Simulation summary

Q: What does r²SCAN+rVV10 give for LiTi2Te4 (R-3m) (remark: the magnetic order is undecided)?
A: The magnetization M is 0.14 μB per atom.

Task: estimate the r2SCAN result for monoclinic RuHfZnO6 (P2/c, monoclinic).
Answer: volume 11.2 Å3/atom

Task: estimate the r²SCAN+rVV10 result for tetragonal MnZrP2S (I4/mmm, tetragonal).
Answer: formation energy -0.96 eV/atom

Q: What does r2SCAN give for orthorhombic MoCu2O6 (Fddd, orthorhombic)?
A: The magnetization M is 0.00 μB per atom.

Task: estimate the r2SCAN result for the (02-21) surface of B4C (R-3m) (remark: perhaps lowered by a distortion).
Answer: γ_surf 0.08 J/m^2

Task: estimate the r2SCAN result for Co3Si5 (P-3m1).
Answer: calculated density 5.52 g/cc, energy above the convex hull of competing phases 26 meV atom⁻¹, cohesive energy per atom 5.08 eV/atom and DOS at the Fermi level 0.24 per eV per atom

Task: estimate the r2SCAN result for the (11-23) surface of MnGe (P63/mmc).
Answer: γ_surf 1.26 J/m^2

Q: What does r2SCAN give for MgIn2Sn2Sb2 (R-3m)?
A: The magnetization M is 0.00 μB per atom.